DFT results

Within DFT (r2SCAN), La$_2$MgNi (space group No. 123) is found to have a real relative permittivity (n² − k²) at 633 nm of -4.4 and an ε$_2$ at 633 nm of 21. ScAuAl$_2$ (space group No. 63) was studied in DFT (r2SCAN), where its real relative permittivity (n² − k²) at 633 nm equals 1.2 and its ε$_2$ at 633 nm equals 20.